When Al3Zn5La2 [P-4m2, no. 115] (at 4.5 GPa) is calculated with r2SCAN+SOC, the volume per atom is 18.9 Å3/atom.